Computed values

compound & system & theory & remark & σ$_{peak}$ (O K-edge absorption, 1st of 4 peaks) [Mb] & absolute height of the 2nd of 4 peaks in the oxygen K-edge absorption spectrum [Mb] & O K-edge XAS peak height (absolute cross section, 3rd of 4 peaks) [Mb] & oxygen K-edge X-ray absorption cross section at peak 4 of 4 [Mb] \\
\hline
InGaZnO$_4$ (amorphous, quench rate = 270 K/ps) & O atom (neighbours Ga at 1.82 Å (which has 4 O), In at 2.14 Å (5 O), In at 2.20 Å (6 O)), pristine, quenched model 4, 1 eV broadening, energies calibrated against the measured ZnO peak & r2SCAN with a full core hole & not checked against measurements; a learned potential made the glass & 0.88 & 0.70 & 0.86 & 0.41 \\